Calculated properties

At the PET-OMAD-S (machine-learned potential) level, ordered Sn0.125Si0.875 [P-43m] shows an energy of formation of 0.1 eV/atom.
At the PW91 level, the (010) WTaSi4 surface [Cmmm] (film 11.9 angstroms in thickness) shows a work function of 4.3 eV.
According to DFT (PBE), the (100) RuWO4 surface [Cmmm] (film 13.5 angstroms in thickness) has a density of states within about 0.2 eV of the Fermi level of 0.566 states/eV per atom.
At the r²SCAN+rVV10 level, MoTaN2 [P63/mmc] (remark: doubtful: it includes the strain energy of another functional's geometry) shows an energy of formation of -1.0 eV/atom.
According to DFT (PBE), the (0001) corundum-type diindium trioxide surface [R-3c] (film 7.4 angstroms in thickness) has an electron affinity of 5.1 eV. Experiment gives In2O3 (Ia-3) an electron affinity of 4.45 eV.
At the DFT (PBE) level, the (010) In2Te2S surface [Cm] (film 8.5 angstroms in thickness) shows a surface energy of 0.2 J/m2.
According to DFT (PBEsol), the (001) tetragonal scheelite bismuth vanadium tetraoxide surface [I41/a] (film 11.6 angstroms in thickness) has a calculated band gap of 2.1 eV.
According to DFT (PBE), the (001) titanium(IV) oxide surface [Pnma] (film 4.5 angstroms in thickness) has an electron affinity of 4.2 eV. When TiO2 (phase not stated) is measured, the electron affinity is 4.1 eV.